| formula | symmetry | case | theory | remark | result |
|---|---|---|---|---|---|
| vapor-phase oxidative addition (OA) step RhCl₃ + PH₃ → RhH(PH₂)Cl₃ | - | - | transition-state theory with Eckart tunneling on PBE0-D3(BJ)//ωB97X-D3(BJ) | the same calculation in ωB97M-V missed its lab check on rates; a ground state's spin is unsure; spin-contaminated; a lower saddle may exist; overstated, as the saddle lies below the reactants; may be far slower at low pressure; the pair may be trapped as a complex | log10 of the rate constant in cm³ molecule⁻¹ s⁻¹ (100 °C, high-pressure limit) -9.4; log10 of the rate constant in cm³ molecule⁻¹ s⁻¹ (200 °C, high-pressure limit) -9.7; log10 of the rate constant in cm³ molecule⁻¹ s⁻¹ (300 °C, high-pressure limit) -10.2; log10 of the rate constant in cm³ molecule⁻¹ s⁻¹ (400 °C, high-pressure limit) -10.5 |
| interstitial O near the interface of amorphous Al2O3 on amorphous In3GaZn2O8 | - | 7.3 Å into the amorphous In3GaZn2O8 from interface 2, bonded to 1 In + 1 O + 1 Zn at charge +2, bonded to 2 In + 2 Zn at charge -2 | HISS | one site in one model; the glass itself may hold the carrier; the same calculation in HSE06 missed its lab check | transition level above valence band of amorphous In3GaZn2O8 (0/-2) 2.28 eV |
| tetragonal BaTiO3 | P4mm | Sc on Ti's site | r2SCAN meta-GGA | the perfect host is probably unstable at 0 K; this charge state isn't settled | distance from the Sc atom to its nearest neighbour, O (charge 0) 2.07 Å; displacement of the Sc atom from the lattice site (charge 0) 0.06 Å |
| wurtzite AlN | P63mc | Zn on Al's site, charge +1, spin 1, about Cs symmetry, nucleus: Al with 4 N at 1.87 to 1.91 Å, 1.91 Å from the atom with the most spin, mean of 3 alike | PBEsol on HSE06 geometries | - | quadrupole coupling eQVzz/h of ²⁷Al 3.83 MHz; net spin on the atom (in its Voronoi cell) 0.002 electrons |
| V2AlC | P63/mmc | Pt migration by the interstitial mechanism | r2SCAN meta-GGA | - | magnetic moment of Pt (in the lowest state) 0 μB; relaxation volume (in the lowest state) 19.7 Å³; shortest Pt-Al distance (in the lowest state) 2.22 Å; shortest Pt-V distance (in the lowest state) 2.73 Å |
| H interstitial in amorphous In-W-O (In:W = 5:1) | - | model 3 (165 atoms/cell) | HISS | a learned potential made the glass; the activation energy is too high, to judge by measurements on In-Ga-Zn oxides | long-range migration barrier from the deepest site (charge +1) 1.39 eV |
| homogeneous gas-phase protolytic reaction between SiCl₄ and PH₃ producing PH₂SiCl₃ and HCl | - | - | CCSD(T)//ωB97X-D3(BJ) | - | reaction enthalpy at 298 K 64.8 kJ/mol |
| Si | - | Au_Si-In_Si, charge -1, spin 1/2, about Cs symmetry, nucleus: In with 3 Si at 2.53 to 2.54 Å and 1 Au at 2.74 Å, part of the defect, 3.84 Å from the atom with the most spin | DD-PBE0 on HSE06 geometries | - | net spin on the atom (in its Voronoi cell) 0.009 electrons |